Computed values

1. AgInGa11 (C2/m): DFT-r2SCAN plasma energy ħω_p 6.61 eV, Fermi-surface rms average of vF 9.21 ×10⁵ m/s, ρλ 11.1 ×10⁻¹⁶ Ω m², plasma frequency along the direction where it is lowest 6.09 eV, maximum Drude plasma frequency 7.20 eV, resistivity × MFP along the best axis 9.58 ×10⁻¹⁶ Ω m²
2. cubic La-Ni-Al compound La3Ni4Al4 (I-43m): DFT-r2SCAN plasma energy ħω_p 2.46 eV, Fermi-surface rms average of vF 2.93 ×10⁵ m/s, ρλ 26.2 ×10⁻¹⁶ Ω m², degree of spin polarization of the current 48 %
3. monoclinic calcium platinum indium oxide (Ca2PtInO6) (P2_1/c): DFT-r2SCAN plasma energy ħω_p 1.13 eV, Fermi-surface rms average of vF 1.19 ×10⁵ m/s, ρλ 48.6 ×10⁻¹⁶ Ω m², plasma frequency along the direction where it is lowest 1.06 eV, maximum Drude plasma frequency 1.21 eV, resistivity × MFP along the best axis 42.7 ×10⁻¹⁶ Ω m²
4. Y3Te2Se (I4/mmm): r2SCAN+rVV10 plasma energy ħω_p 4.31 eV, Fermi-surface rms average of vF 6.12 ×10⁵ m/s, ρλ 18.0 ×10⁻¹⁶ Ω m², plasma frequency along the direction where it is lowest 1.52 eV, maximum Drude plasma frequency 5.17 eV, resistivity × MFP along the best axis 13.0 ×10⁻¹⁶ Ω m²
5. tetragonal La-Ni-Al compound La2NiAl10 (I4/mmm): DFT-r2SCAN plasma energy ħω_p 3.28 eV, Fermi-surface rms average of vF 5.93 ×10⁵ m/s, ρλ 29.2 ×10⁻¹⁶ Ω m², plasma frequency along the direction where it is lowest 2.32 eV, maximum Drude plasma frequency 3.67 eV, resistivity × MFP along the best axis 24.3 ×10⁻¹⁶ Ω m²
6. TbNiAl (P-62m): DFT-r2SCAN plasma energy ħω_p 3.55 eV, Fermi-surface rms average of vF 3.49 ×10⁵ m/s, ρλ 14.4 ×10⁻¹⁶ Ω m², plasma frequency along the direction where it is lowest 2.82 eV, maximum Drude plasma frequency 4.69 eV, resistivity × MFP along the best axis 8.65 ×10⁻¹⁶ Ω m²
7. EuSeO4 (Cmcm): DFT-r2SCAN plasma energy ħω_p 0.70 eV, Fermi-surface rms average of vF 1.19 ×10⁵ m/s, ρλ 242 ×10⁻¹⁶ Ω m², plasma frequency along the direction where it is lowest 0.69 eV, maximum Drude plasma frequency 0.71 eV, resistivity × MFP along the best axis 239 ×10⁻¹⁶ Ω m²
8. monoclinic La-Ag-Ga compound LaAgGa (C2/m): DFT-r2SCAN plasma energy ħω_p 3.36 eV, Fermi-surface rms average of vF 4.35 ×10⁵ m/s, ρλ 20.7 ×10⁻¹⁶ Ω m², plasma frequency along the direction where it is lowest 2.68 eV, maximum Drude plasma frequency 3.77 eV, resistivity × MFP along the best axis 16.3 ×10⁻¹⁶ Ω m²
9. Nb6OsPt (Pm-3): DFT-r2SCAN plasma energy ħω_p 3.82 eV, Fermi-surface rms average of vF 4.14 ×10⁵ m/s, ρλ 15.4 ×10⁻¹⁶ Ω m²
10. Y2Mg2Ge3 (C2/m): DFT-r2SCAN plasma energy ħω_p 2.83 eV, Fermi-surface rms average of vF 4.39 ×10⁵ m/s, ρλ 28.7 ×10⁻¹⁶ Ω m², plasma frequency along the direction where it is lowest 2.21 eV, maximum Drude plasma frequency 3.22 eV, resistivity × MFP along the best axis 22.4 ×10⁻¹⁶ Ω m²
11. SrCaPd2Zn2 (P-3m1): DFT-r2SCAN plasma energy ħω_p 5.13 eV, Fermi-surface rms average of vF 7.82 ×10⁵ m/s, ρλ 15.4 ×10⁻¹⁶ Ω m², plasma frequency along the direction where it is lowest 3.22 eV, maximum Drude plasma frequency 5.86 eV, resistivity × MFP along the best axis 12.5 ×10⁻¹⁶ Ω m²
12. Cu2SnTe3 (Cc): r2SCAN+rVV10 plasma energy ħω_p 0.67 eV, Fermi-surface rms average of vF 3.13 ×10⁵ m/s, ρλ 362 ×10⁻¹⁶ Ω m², plasma frequency along the direction where it is lowest 0.48 eV, maximum Drude plasma frequency 0.88 eV, resistivity × MFP along the best axis 221 ×10⁻¹⁶ Ω m²
13. orthorhombic Sc-Zr-Zn compound Sc2ZrZn5 (Amm2): DFT-r2SCAN plasma energy ħω_p 3.17 eV, Fermi-surface rms average of vF 3.53 ×10⁵ m/s, ρλ 19.0 ×10⁻¹⁶ Ω m², plasma frequency along the direction where it is lowest 2.61 eV, maximum Drude plasma frequency 3.50 eV, resistivity × MFP along the best axis 14.0 ×10⁻¹⁶ Ω m²
14. monoclinic CuGeTe4 (C2/m): r2SCAN+rVV10 plasma energy ħω_p 6.63 eV, Fermi-surface rms average of vF 8.69 ×10⁵ m/s, ρλ 10.2 ×10⁻¹⁶ Ω m², plasma frequency along the direction where it is lowest 5.88 eV, maximum Drude plasma frequency 7.29 eV, resistivity × MFP along the best axis 8.63 ×10⁻¹⁶ Ω m²
15. rhombohedral La-Pt-Cu-Ga compound LaPt4CuGa2 (R-3m): DFT-r2SCAN plasma energy ħω_p 4.49 eV, Fermi-surface rms average of vF 6.37 ×10⁵ m/s, ρλ 16.7 ×10⁻¹⁶ Ω m², plasma frequency along the direction where it is lowest 3.08 eV, maximum Drude plasma frequency 5.05 eV, resistivity × MFP along the best axis 13.4 ×10⁻¹⁶ Ω m²
16. CaLaPd5Sb2 (P4/mmm): DFT-r2SCAN plasma energy ħω_p 3.63 eV, Fermi-surface rms average of vF 6.82 ×10⁵ m/s, ρλ 26.7 ×10⁻¹⁶ Ω m², plasma frequency along the direction where it is lowest 3.49 eV, maximum Drude plasma frequency 3.88 eV, resistivity × MFP along the best axis 24.6 ×10⁻¹⁶ Ω m²
17. rhombohedral barium silver gold nitride (Ba6AgAu2N) (R3): DFT-r2SCAN plasma energy ħω_p 1.19 eV, Fermi-surface rms average of vF 1.86 ×10⁵ m/s, ρλ 69.4 ×10⁻¹⁶ Ω m², plasma frequency along the direction where it is lowest 1.08 eV, maximum Drude plasma frequency 1.40 eV, resistivity × MFP along the best axis 53.7 ×10⁻¹⁶ Ω m²
18. tetragonal lanthanum gold nitride (La6Au3N2) (I4/mmm): DFT-r2SCAN plasma energy ħω_p 3.03 eV, Fermi-surface rms average of vF 3.00 ×10⁵ m/s, ρλ 18.3 ×10⁻¹⁶ Ω m², plasma frequency along the direction where it is lowest 0.91 eV, maximum Drude plasma frequency 3.66 eV, resistivity × MFP along the best axis 12.8 ×10⁻¹⁶ Ω m²
19. tetragonal Sc-Ti-Ga compound Sc3TiGa12 (P4/mmm): DFT-r2SCAN plasma energy ħω_p 5.61 eV, Fermi-surface rms average of vF 7.23 ×10⁵ m/s, ρλ 12.6 ×10⁻¹⁶ Ω m², plasma frequency along the direction where it is lowest 5.47 eV, maximum Drude plasma frequency 5.68 eV, resistivity × MFP along the best axis 12.2 ×10⁻¹⁶ Ω m²
20. cubic scandium iridium carbide (Sc2Ir6C) (Fm-3m): DFT-r2SCAN plasma energy ħω_p 4.77 eV, Fermi-surface rms average of vF 6.11 ×10⁵ m/s, ρλ 13.5 ×10⁻¹⁶ Ω m²
21. orthorhombic Hf-Ga-Al compound HfGa3Al2 (Cmmm): DFT-r2SCAN plasma energy ħω_p 5.61 eV, Fermi-surface rms average of vF 7.10 ×10⁵ m/s, ρλ 12.2 ×10⁻¹⁶ Ω m², plasma frequency along the direction where it is lowest 4.93 eV, maximum Drude plasma frequency 6.24 eV, resistivity × MFP along the best axis 9.61 ×10⁻¹⁶ Ω m²
22. Rb2CePu2S6 (C2/m): r2SCAN+rVV10 plasma energy ħω_p 0.16 eV, Fermi-surface rms average of vF 0.16 ×10⁵ m/s, ρλ 364 ×10⁻¹⁶ Ω m², plasma frequency along the direction where it is lowest 0.02 eV, maximum Drude plasma frequency 0.21 eV, resistivity × MFP along the best axis 218 ×10⁻¹⁶ Ω m²
23. orthorhombic B4Fe2Ir2RhY2 (Fmmm): DFT-r2SCAN plasma energy ħω_p 3.23 eV, Fermi-surface rms average of vF 3.18 ×10⁵ m/s, ρλ 16.3 ×10⁻¹⁶ Ω m², plasma frequency along the direction where it is lowest 3.02 eV, maximum Drude plasma frequency 3.54 eV, resistivity × MFP along the best axis 14.2 ×10⁻¹⁶ Ω m²
24. hexagonal Y-Zn-Sn compound Y2Zn6Sn3 (P-62m): DFT-r2SCAN plasma energy ħω_p 2.57 eV, Fermi-surface rms average of vF 5.16 ×10⁵ m/s, ρλ 39.3 ×10⁻¹⁶ Ω m², plasma frequency along the direction where it is lowest 2.47 eV, maximum Drude plasma frequency 2.77 eV, resistivity × MFP along the best axis 33.6 ×10⁻¹⁶ Ω m²